| formula | case | theory | remark | stable charge with the Fermi level at the VBM of amorphous In3GaZn2O8 [e] | stable charge with the Fermi level at the CBM of amorphous In3GaZn2O8 [e] |
|---|---|---|---|---|---|
| Zn on Al's site near the interface of amorphous Al2O3 on amorphous In3GaZn2O8 | 0.3 Å into the amorphous Al2O3 from interface 1, at a site bonded to 4 O | r2SCAN meta-GGA | one site in one model; shallow levels aren't counted | 0.00 | -1 |